DFT results

Q: What does TPSS give for Hf$_{2}$Ti$_{2}$Se$_{5}$S$_{3}$ [P1, No. 1] (remark: doubtful: it includes the strain energy of another functional's geometry)?
A: The energy of mixing from HfTiS4 and HfTiSe4 in the C2/c structure is 1.900 meV/atom.

Q: What does hybrid DFT (HSE06) give for Hf$_{2}$Ti$_{2}$Se$_{3}$S$_{5}$ [P1, No. 1] (remark: doubtful: it includes the strain energy of another functional's geometry)?
A: The energy of mixing from HfTiS4 and HfTiSe4 in the C2/c structure is 0.158 meV/atom.